{"formula": "MgAu₅Sn", "sg": "P4/mmm", "xc": "HSE06", "lowest q = 0 optical phonon frequency ν_opt (minus sign if imaginary) [cm⁻¹]": 50.24}
{"formula": "ReNiSn", "sg": "P4̄3m", "case": "under 20 GPa pressure", "xc": "SCAN", "calculated band gap [eV]": 0.00}
{"formula": "Hg₃AsI₃", "sg": "Pm", "xc": "r2SCAN", "formation energy from the elements [eV/atom]": -0.35}
{"formula": "Ti₄ZrSe₁₀", "sg": "P3̄m1", "xc": "r2SCAN+D3(BJ)", "density of electronic states g(E) within roughly 0.4 eV on either side of the Fermi level [states/eV per atom]": 0.280}
{"formula": "HfZrTi2C2N2", "sg": "C2/m", "xc": "r2SCAN", "density of electronic states g(E) within roughly 0.4 eV on either side of the Fermi level [states/eV per atom]": 0.318}
{"formula": "TaP", "sg": "I4₁md", "case": "+2% uniaxial deformation along [001]", "xc": "LDA", "E(ε) − E(0) [meV atom⁻¹]": 4.203, "uniaxial stress σ (positive in tension) [GPa]": 4.298}
{"formula": "TlInF₆", "sg": "R3̄", "xc": "r2SCAN", "bulk modulus K [GPa]": 27}
{"formula": "ZnTe", "sg": "P6₄22", "case": "under 8 GPa pressure", "xc": "LDA", "conduction-band effective mass [mₑ]": 0.23, "observed": "ZnTe (cubic (Td), F-43m) at ambient pressure: electron mass 0.12 m_e (single crystal)"}